Within r2SCAN meta-GGA, Sc4CoAl (F-43m) is found to have an E_form of -0.3 eV atom⁻¹.
Y2BeO4 (Pnma) was studied in r2SCAN meta-GGA, where its E_form equals -3.6 eV atom⁻¹.
InGaAsP (R3m) was studied in r²SCAN+rVV10, where its E_form equals -0.4 eV atom⁻¹.
Within r²SCAN+rVV10, wurtzite-derived MgGeN2 is found to have an E_form of -0.8 eV atom⁻¹.
Within r2SCAN meta-GGA, Sm3AlS6 (Cmc2_1) is found to have an E_form of -2.1 eV atom⁻¹.
Within r²SCAN+rVV10, Mg4CdTe5 (I-4) is found to have an E_form of -0.9 eV atom⁻¹.
Sc2SbTe (P-6m2) was studied in r2SCAN meta-GGA, where its E_form equals -1.3 eV atom⁻¹.
CaAlGe2 (P-3m1) was studied in r2SCAN meta-GGA, where its E_form equals -0.5 eV atom⁻¹.
Au3Pb (I4/mmm) was studied in r2SCAN meta-GGA, where its E_form equals 0.0 eV atom⁻¹.
Ga4As3P (P-43m) was studied in r2SCAN meta-GGA, where its E_form equals -0.5 eV atom⁻¹.
Dion–Jacobson layered perovskite CsLaNb2O7 was studied in r²SCAN+rVV10, where its E_form equals -3.1 eV atom⁻¹.
CdAlSbS (Pmn2_1) was studied in r²SCAN+rVV10, where its E_form equals -0.6 eV atom⁻¹.